Calculated properties

| Compound | Space group | Theory | Result |
|---|---|---|---|
| Sc3VO6 | R-3 | r2SCAN+U | field gradient Vzz (Sc) -3.19 ×10²¹ V/m²; field gradient's asymmetry (Sc) 0.66; quadrupole coupling size (Sc) 17.0 MHz; highest NQR line (Sc) 3.47 MHz |
| tetragonal MnFeAl2 | I4/mmm | r²SCAN | field gradient Vzz (Mn) 5.26 ×10²¹ V/m²; field gradient's asymmetry (Mn) 0.00; quadrupole coupling size (Mn) 42.0 MHz; highest NQR line (Mn) 12.6 MHz; field gradient Vzz (Fe) 2.18 ×10²¹ V/m²; field gradient's asymmetry (Fe) 0.00 |